{"compound": "AlNi", "space_group": "Pm-3m, #221", "system": "step running along the [001] direction on the (110) facet, unreconstructed single-layer step, vicinal (430) surface, terrace width 14.2 Å, most stable edge termination in PBEsol at mid-range chemical potentials, lowest-coordinated atom 8-fold Al, excess of 0.5 Al atoms per period relative to bulk plus terraces, for the 8-fold coordinated Al atom (cutoff 2.98 Å)", "method": "DFT (PBEsol)", "z − z_bulk (z along the outward normal of the vicinal surface) [Å]": -0.04, "average change from bulk in the lengths of bonds to neighboring atoms [%]": -1.0}